Simulation summary

Q: What does r2SCAN give for the (100) facet of CoNi2Si6 (space group Immm) (5.6 Å slab) (remark: doubtful)?
A: The electronic DOS in a window of about ±0.2 eV centered on the Fermi energy is 0.461 states/eV per atom.

Task: estimate the PBE result for FeSb2 (space group Pnnm) (remark: doubtful).
Answer: electronic DOS in a window of about ±0.2 eV centered on the Fermi energy 0.403 states/eV per atom

Task: estimate the optB86b-vdW result for NiCuAl2 (space group P4/mmm).
Answer: electronic DOS in a window of about ±0.2 eV centered on the Fermi energy 0.237 states/eV per atom and mean magnitude of the group velocity on the Fermi surface 9.045 10⁵ m/s

Q: What does PBE give for beta-MoB2 (space group R-3m)?
A: The electronic DOS in a window of about ±0.2 eV centered on the Fermi energy is 0.321 states/eV per atom.